DFT results

C (Fd-3m), Pd on C's site, charge +2 by hybrid DFT (HSE06) (remark: from a small supercell, whose images affect the defect strongly) => distance between Pd and its 4 nearest C neighbours 1.83 angstrom, Pd–C stretching force constant for the 4 nearest C neighbors 26.5 eV/Å²